{"compound": "trigonal MgCd₂S₂Te", "space_group": "P3m1", "system": "at p = 3 GPa", "method": "DFT-HSE06", "calculated band-gap energy [eV]": 1.03}
{"compound": "rhombohedral AgIrS₂", "space_group": "R3m", "method": "DFT-r2SCAN", "remark": "doubtful", "⟨ε_∞⟩": 15.49, "static refractive index n(0) averaged over directions": 3.936}